ωB97X-D3(BJ) run on gas-phase oxidative addition Ir(hfac)(CO)₂ + CH₃OH → IrH(CH₃O)(hfac)(CO)₂, hfac: hexafluoroacetylacetonate finished: Hirshfeld atomic charge q(Ir) in the product = 0.30 e
ωB97X-D3(BJ) run on vapor-phase conversion of IrCl₃ into Ir(SiH₂Cl)Cl₄ via SiH₂Cl₂ oxidative addition (remark: a species has a lower, rearranged form; an atom bridges the metal and another atom in the product) finished: Hirshfeld atomic charge q(Ir) in the product = 0.28 e